CaN8 in Im-3m, No. 229 by r2SCAN -> net spin moment 0.00 Bohr magnetons per atom
NaBe2F5 in C2/c by r2SCAN -> net spin moment 0.00 Bohr magnetons per atom
alpha-boron trioxide in P3_121, No. 152 by HSE06 -> net spin moment 0.00 Bohr magnetons per atom
N4NbZr3 in Pm-3m, No. 221 by r2SCAN -> net spin moment 0.00 Bohr magnetons per atom
KNaO3Pb2 in C2, No. 5 by r2SCAN -> net spin moment 0.00 Bohr magnetons per atom
NaCl-type lanthanum monoxide by r2SCAN+rVV10 -> net spin moment 0.00 Bohr magnetons per atom
Ca2LiN2Pt in Pmmm, No. 47 by r2SCAN+rVV10 -> net spin moment 0.00 Bohr magnetons per atom
FeB-type PtY by r2SCAN -> net spin moment 0.00 Bohr magnetons per atom